Computed values

1. ZnC2N2S2 [C2/m]: rVV10 (remark: doubtful) m_h* (harmonic average over directions) 1.039 m_e
2. potassium thallium indium fluoride KTlIn2F4 [Pm]: GGA-PBEsol m_h* (harmonic average over directions) 0.311 m_e, isotropic shear modulus μ (Hill approximation) 9.91 GPa, polycrystalline Young's modulus (Hill) 25.82 GPa, maximum phonon frequency at Γ (simulation cell) 279.1 cm^-1, Poisson's ratio ν_H in the Hill approximation 0.302, polycrystalline longitudinal sound velocity 2.439 km s⁻¹
3. Na2SrSiO4 [I-42m]: r²SCAN m_h* (harmonic average over directions) 3.860 m_e
4. YInF6 [Fm-3m]: GGA-PBEsol (remark: doubtful) m_h* (harmonic average over directions) 3.904 m_e